First-principles data

According to r2SCAN+rVV10, CF3 on the bare (001) surface of TiSi2 in the C54 structure (non-dissociative adsorption, θ = 0.64 nm⁻²) (remark: the thin slab distorts; the surface is metastable, as it has a lower form) has a shortest bond from adsorbate F to surface Ti of 2.24 angstrom, a shortest bond from adsorbate C to surface Si of 1.98 angstrom and a largest change in C-F bond length on adsorption of 0.138 angstrom. At the vdW-DF2 level, SF4 on the bare TiN(100) surface (coverage 0.86 per nm², reacted: split into SF (on Ti) and 3 × F (on Ti), 3 S-F bonds opened) shows a shortest bond from adsorbate F to surface Ti of 1.82 angstrom.